We ran WC on a neutral niobium vacancy defect (Vac$_\text{Nb}$) in AlNbC in No. 129 (48 atoms per supercell, pure elements as reference) (remark: doubtful: it includes the strain energy of another functional's geometry) and found that its formation energy is 3.7 eV.

When neutral aluminum on the gallium site (Al$_\text{Ga}$) in Ga$_2$AlLi$_3$O$_6$ in No. 12 (36 atoms per supercell, pure elements as reference) is calculated with r²SCAN, the formation energy is -3.2 eV.

When the neutral nitrogen self-interstitial (N$_\text{i}$) in TiHf$_4$CN$_4$ in No. 87 (30 atoms per supercell, pure elements as reference) is calculated with SevenNet-0 (machine-learned potential), the formation energy is 1.2 eV.

When a neutral Hf-on-Zr antisite in HfZrGe2 in R-3m (28-atom cell, from the pure elements) is calculated with HSE (remark: doubtful: it includes the strain energy of another functional's geometry), the formation energy is 0.4 eV.

We ran PET-OMat-S (machine-learned potential) on the neutral indium self-interstitial (In$_\text{i}$) in Al$_2$In$_5$PAs$_6$ in No. 119 (28 atoms per supercell, pure elements as reference) and found that its formation energy is 2.2 eV.

We ran GGA-PBEsol on a neutral oxygen vacancy defect (Vac$_\text{O}$) (next to 2 Fe) in Fe$_2$MgBa$_3$O$_9$ in No. 164 (30 atoms per supercell, pure elements as reference) and found that its formation energy is 1.4 eV.

When a neutral Mo-on-Se antisite (site 1 of 4) in TaMoS2Se2 in P3m1 (36-atom cell, from the pure elements) is calculated with rVV10, the formation energy is 4.3 eV.

When a neutral sulfur vacancy defect (Vac$_\text{S}$) (next to 4 Cd) in ordered Mg$_{0.2}$Cd$_{0.8}$S$_{0.4}$Se$_{0.6}$ in No. 8 (30 atoms per supercell, pure elements as reference) is calculated with rSCAN (remark: doubtful: it includes the strain energy of another functional's geometry), the formation energy is 3.1 eV.

We ran HSE on a neutral nitrogen vacancy defect (Va$_\text{N}$) (site 2 of 4) in Mo$_5$V$_3$N$_8$ in No. 10 (32 atoms per supercell, pure elements as reference) (remark: doubtful: it includes the strain energy of another functional's geometry) and found that its formation energy is 2.2 eV.

When a neutral oxygen vacancy defect (Vac$_\text{O}$) (next to 1 Al, 1 Ga and 2 Mg) in ordered MgGa$_{1.5}$Al$_{0.5}$O$_4$ in No. 12 (28 atoms per supercell, pure elements as reference) is calculated with r²SCAN, the formation energy is 5.5 eV.

When a neutral fluorine vacancy defect (Va$_\text{F}$) (next to 1 V) in Ge$_2$VF$_8$ in No. 12 (33 atoms per supercell, pure elements as reference) is calculated with rVV10, the formation energy is 3.5 eV.

When a neutral hafnium vacancy defect (Vac$_\text{Hf}$) in PdHfGe in No. 186 (36 atoms per supercell, pure elements as reference) is calculated with r²SCAN, the formation energy is 3.1 eV.